First-principles data

## hydroxylated α-cristobalite SiO2(101) (single silanols, 4.9 OH/nm²), band of the O-H stretch of weakly hydrogen-bonded OH bonded to Si (2 modes per cell) at the reacting site before the step O-HfCl3* + H2O2 → O-HfCl2(OOH)* + HCl (earlier: HfCl4 binds at O-H and loses Cl as HCl), cell covering 1.6 square nanometres
HSE06-D3(BJ) results
remark: not checked against measurements
infrared intensity per cell for polarization perpendicular to the surface: 86 km/mol

## B3-type AlN with cation-site occupancies of 16.7% Mg and 16.7% Sn, unstressed, disorder represented by a single Al32Mg8Sn8N48 quasirandom cell
PBEsol results
remark: not checked against measurements
energy referenced to the wurtzite polymorph: 14.5 meV per formula unit

## amorphous ternary oxide containing indium and zinc in a mole ratio of 1 to 3, Zn atom (bonded to 4 O; 3.64 Å from the defect) at an O vacancy (charge +2; the missing O was bonded to 4 Zn; nearest metals Zn at 1.9 Å, Zn at 2.1 Å, Zn at 2.4 Å, Zn at 2.9 Å and Zn at 2.9 Å)
r2SCAN results
remark: not checked against measurements; a learned potential made the glass; without the cell's charged background, about 0.2 eV higher per unit of positive charge; with the core hole its sign may differ
Zn 1s binding energy shift in the initial-state approximation, relative to the Zn mean in the pristine film: -0.34 eV
change in the atom's initial-state Zn 1s binding energy on introducing the defect: -0.11 eV

## wurtzite aluminum nitride (space group P63mc, no. 186), vacancy–Zn defect pair (V(Al)–Zn(Al)), lowest formation energy configuration for each q
HSE06 results
remark: the spin is unsure; not checked against measurements
ΔV_rel (q = -1, EF = EV): 8.1 Å3
V_rel (q = -1, EF = CBM): 1.1 Å3
dE_f/dε_∥ ((001) biaxial strain, tension positive, charge state -1, EF = E_VBM): -263 meV/%
strain sensitivity of the defect formation energy under [100] uniaxial tensile stress, signed minimum over orientations (q = -1, Fermi level at VBM): -97 meV/%
formation energy change per unit tensile strain under [100] uniaxial stress, highest value over orientations, q = -1, EF at the valence band maximum: -91 meV/%

## initially clean Si(100)-p(2×2) (asymmetric dimers) with 13.5 H/nm² added, recoil ejection of H from the surface, primary knock-on atom H in the topmost position, 1 H–Si bond to the slab, directed along the normal toward vacuum, 1.18 nm² cell, 0 K
HSE06 on r2SCAN geometries results
remark: the same calculation in r2SCAN missed its lab check on differences between elements' cohesive energies
rigid dissociation energy for loss of neutral H (no atoms relaxed): 3.81 eV

## 4H-silicon carbide (space group P63mc, no. 186), vanadium-on-Si substitution neighboring a P-on-C substitution, 4H polytype, charge 0, spin 1, on the quasi-cubic site of C and the quasi-cubic site of Si, about C3v symmetry, nucleus: P with 3 Si at 2.15 to 2.16 Å and 1 V at 2.28 Å, part of the defect, 2.28 Å from the atom with the most spin
PBEsol on HSE06 geometries results
Voronoi atomic spin population ρ: 0.043 electrons

## β-Ga2O3 (space group C2/m), Se on O's site, charge +2, on the O site with 3 Ga at 1.84 to 1.94 Å, atom: Ga with 3 O at 1.80 to 1.84 Å and 1 Se at 2.35 Å, 2.4 Å from the defect
PBEsol ΔSCF on r2SCAN geometries results
remark: such values missed their lab check, which had only other elements
ΔEB(Ga 2p) relative to the same site in the perfect lattice: 0.90 eV
Ga 2p binding energy minus its site-averaged value in the defect-free lattice: 0.97 eV

## monoclinic hafnium oxide (space group P21/c, no. 14), Ti–N defect pair (Ti(Hf)–N(O)), q = +2, S = 1/2, 3-fold coordinated O site with a mean Hf–O distance of 2.08 Å, approximate C1 symmetry
r2SCAN on HSE06 geometries results
sum of Hf atomic spin populations: 0.02 electrons
sum of N atomic spin populations: 0.77 electrons
sum of O atomic spin populations: 0.25 electrons
sum of Ti atomic spin populations: -0.04 electrons